- CuAl3 [P-3m1]: r2SCAN density of states N(E) averaged over approximately E_F ± 0.2 eV 0.294 states/eV per atom, mean magnitude of the group velocity on the Fermi surface 11.15 10⁵ m/s, ħω_p (directional average) 9.192 eV, ab-plane unscreened plasma frequency 8.872 eV, intraband plasma energy for polarisation parallel to the c axis 9.800 eV, direction-averaged ρλ 7.569 10⁻¹⁶ Ω m²
- Pd2Ga2Ge [P-3m1]: HSE06 density of states N(E) averaged over approximately E_F ± 0.2 eV 0.215 states/eV per atom
- MgScAu2Si2 [P-6m2]: LDA (VWN) density of states N(E) averaged over approximately E_F ± 0.2 eV 0.331 states/eV per atom
- Nb2W2C3 [Imm2]: MS1 density of states N(E) averaged over approximately E_F ± 0.2 eV 0.418 states/eV per atom
- ScAgPb [F-43m]: r2SCAN density of states N(E) averaged over approximately E_F ± 0.2 eV 0.139 states/eV per atom
- NbTi2SiC4 [P3m1]: r2SCAN density of states N(E) averaged over approximately E_F ± 0.2 eV 0.439 states/eV per atom
- Hf2CrN3 [Immm], (001) biaxial strain, ε_∥ = +1.5%, ε_⊥ = 0: HSE06 density of states N(E) averaged over approximately E_F ± 0.2 eV 0.177 states/eV per atom, spin polarisation near the Fermi level -8.60 %, largest local spin magnetic moment μ_spin 3.075 Bohr magnetons, strain-induced change in total energy 8.932 meV/atom, average in-plane normal stress (+ tensile, − compressive) 6.913 GPa
- PdNiSn [P42/mmc]: AM05 density of states N(E) averaged over approximately E_F ± 0.2 eV 0.555 states/eV per atom
- AgCoB [P4/nmm]: PBEsol density of states N(E) averaged over approximately E_F ± 0.2 eV 0.420 states/eV per atom, shear modulus (VRH average) 54.79 GPa, VRH Young's modulus 149.1 GPa, single-crystal elastic constant C11 278.8 GPa, single-crystal elastic constant C12 98.19 GPa, single-crystal elastic constant C13 157.6 GPa
- CaZnSn [P4/nmm]: SCAN+rVV10 density of states N(E) averaged over approximately E_F ± 0.2 eV 0.173 states/eV per atom
- Y3PdAg2 [P-3m1]: LAK density of states N(E) averaged over approximately E_F ± 0.2 eV 0.626 states/eV per atom
- Cu2Si [Immm]: PBEsol density of states N(E) averaged over approximately E_F ± 0.2 eV 0.261 states/eV per atom, mean magnitude of the group velocity on the Fermi surface 8.709 10⁵ m/s, shear modulus (VRH average) 51.50 GPa, VRH Young's modulus 139.0 GPa, ħω_p (directional average) 7.441 eV, direction-averaged ρλ 8.749 10⁻¹⁶ Ω m²
- ScLaZnIn [F-43m]: HSE06 density of states N(E) averaged over approximately E_F ± 0.2 eV 0.570 states/eV per atom, mean magnitude of the group velocity on the Fermi surface 4.381 10⁵ m/s
- ZrGa2 [P6/mmm], +3% shear strain between [0001] and [11-20]: LDA density of states N(E) averaged over approximately E_F ± 0.2 eV 0.180 states/eV per atom, strain-induced change in total energy 4.542 meV/atom, σ_shear 2.880 GPa
- YZn3Ni2 [Cmmm]: r2SCAN+rVV10 density of states N(E) averaged over approximately E_F ± 0.2 eV 0.546 states/eV per atom
- NiCu2 [I4/mmm]: r2SCAN+rVV10 density of states N(E) averaged over approximately E_F ± 0.2 eV 0.596 states/eV per atom, mean magnitude of the group velocity on the Fermi surface 4.941 10⁵ m/s
- GaGe5 [P-6m2]: r2SCAN density of states N(E) averaged over approximately E_F ± 0.2 eV 0.434 states/eV per atom, ħω_p (directional average) 11.26 eV, ab-plane unscreened plasma frequency 11.55 eV, intraband plasma energy for polarisation parallel to the c axis 10.66 eV, direction-averaged ρλ 5.761 10⁻¹⁶ Ω m², (ρλ)_ab 5.492 10⁻¹⁶ Ω m²
- WCo [Pmma], +1.5% biaxial strain in the (001) plane, other dimensions held: r2SCAN+rVV10 density of states N(E) averaged over approximately E_F ± 0.2 eV 0.838 states/eV per atom, mean magnitude of the group velocity on the Fermi surface 3.885 10⁵ m/s, strain-induced change in total energy 12.66 meV/atom, average in-plane normal stress (+ tensile, − compressive) 10.39 GPa
- BaAu3Si [R3m]: r2SCAN density of states N(E) averaged over approximately E_F ± 0.2 eV 0.296 states/eV per atom
- Ni5Al4Si [P4/mmm]: PBEsol+SOC density of states N(E) averaged over approximately E_F ± 0.2 eV 0.380 states/eV per atom
- MgSnTe2 [R-3m], at 0.5 GPa: PBEsol density of states N(E) averaged over approximately E_F ± 0.2 eV 0.029 states/eV per atom
- TaTi2Ru [P4/mmm]: WC density of states N(E) averaged over approximately E_F ± 0.2 eV 0.901 states/eV per atom, mean magnitude of the group velocity on the Fermi surface 3.840 10⁵ m/s
- Ga3C [R-3m], using the Al3C cell parameters: HSE06 density of states N(E) averaged over approximately E_F ± 0.2 eV 0.282 states/eV per atom, mean magnitude of the group velocity on the Fermi surface 8.945 10⁵ m/s
- Sb4BNAs4 [I-4]: PBEsol density of states N(E) averaged over approximately E_F ± 0.2 eV 0.060 states/eV per atom, shear modulus (VRH average) 22.85 GPa, VRH Young's modulus 60.33 GPa, single-crystal elastic constant C11 79.35 GPa, single-crystal elastic constant C12 34.19 GPa, single-crystal elastic constant C13 42.48 GPa
- MoPt3 [Pmmn], biaxial ε_∥ = -0.8%, (100) plane: PBEsol density of states N(E) averaged over approximately E_F ± 0.2 eV 0.694 states/eV per atom, strain-induced change in total energy 3.349 meV/atom, average in-plane normal stress (+ tensile, − compressive) -4.640 GPa
- Cu3Co4Ge2 [P-3m1]: PBEsol+SOC density of states N(E) averaged over approximately E_F ± 0.2 eV 0.811 states/eV per atom, largest local spin magnetic moment μ_spin 0.781 Bohr magnetons, maximum on-site orbital magnetic moment (absolute value) 0.032 Bohr magnetons
- BSe [P63/mmc]: HSE06 density of states N(E) averaged over approximately E_F ± 0.2 eV 0.156 states/eV per atom, mean magnitude of the group velocity on the Fermi surface 12.77 10⁵ m/s
- IrIn6 [P4/mmm], at 4 GPa: HSE06 (remark: doubtful) density of states N(E) averaged over approximately E_F ± 0.2 eV 0.414 states/eV per atom
- Ta2Nb4CN2 [C2]: HSE12s density of states N(E) averaged over approximately E_F ± 0.2 eV 0.266 states/eV per atom
- CaZn2Si2 [I4/mmm]: v2-sregTM density of states N(E) averaged over approximately E_F ± 0.2 eV 0.204 states/eV per atom
- ZrNbSi2 [P21/m]: HSE06 density of states N(E) averaged over approximately E_F ± 0.2 eV 0.365 states/eV per atom
- SnCu [P6/mmm]: HSE06 density of states N(E) averaged over approximately E_F ± 0.2 eV 0.319 states/eV per atom